DFT (PBE) gives MgSnN2 (P3m1) (ε_biax = -2% in the (0001) plane) a lowest optical phonon at the zone centre (negative if imaginary) of 119.3 cm⁻¹.